Simulation summary

## tin monoxide in Pmn2₁, +3.6% shear strain between [100] and [001]
LDA results
remark: without LO-TO splitting
ω_max(Γ): 479 cm⁻¹

## Pb₅S₃Se₂ in R-3m, -1.5% uniaxial strain along [0001]
CAM-B3LYP results
computed band gap: 3.08 eV